DFT results

Ga4SiO8 [C2/m] by DFT (r2SCAN) -> dE_g/dP 49.0 meV/GPa, calculated volumetric deformation potential of the energy gap -8.59 eV, calculated volume deformation potential of the minimum direct band gap -8.89 eV, hydrostatic bulk modulus 175 GPa
Tl3AcNp2Te6 [C2/m] by r2SCAN+rVV10 -> electron effective mass along the b axis 0.93 m₀, effective electron mass at 3° to the a direction 1.1 m₀, electron m* at 3° relative to the a–b plane normal 2.4 m₀
La2Al3Si [Pmm2] by DFT (r2SCAN) -> D(EF) 0.39 per eV per atom
Fr(NH3)NH2 [Pnma] by hybrid DFT (HSE06) -> calculated lowest direct bandgap 3.49 eV, calculated band gap in the presence of spin-orbit coupling 3.46 eV, calculated lowest direct bandgap including spin-orbit interaction 3.49 eV
Y6Si2TeSe3 [C2/m] by r2SCAN+rVV10 -> average interband contribution to Im(ε) in the 800–2500 nm range 7.5
Zr2V4Zn3C3 [C2/c] by DFT (r2SCAN) -> electric field gradient (EFG) Vzz at zirconium nuclei 4.72 ×10²¹ V/m², electric field gradient asymmetry η at the zirconium nucleus 0.42, absolute value of eQV_zz/h at the zirconium nucleus 20.1 MHz, max. NQR freq. (Zr) 5.83 MHz
K4Nb8SiO18(PO4)4 [P-4m2] by r2SCAN shifted to the HSE06 gap -> zero-frequency electronic refractive index 1.94, ε_inf 3.78, n at 589 nm 2.01, optical birefringence (λ → ∞) 0.170, birefringence at a wavelength of 589 nm 0.200, Abbe number 21
Ba2CeCu2Te5 [C2/m] by r2SCAN+rVV10 -> cell volume per atom 31.3 Å^3/atom